{"formula": "Cs2TeCl4Br2", "sg": "I4/mmm", "xc": "r2SCAN+D3(BJ)-ATM", "harmonic average of the effective mass of holes over crystal directions [m_0]": 1.404}
{"formula": "Ag2Zn2AlInSe6", "sg": "P1", "xc": "TASK", "conduction-band effective mass [m_0]": 0.18}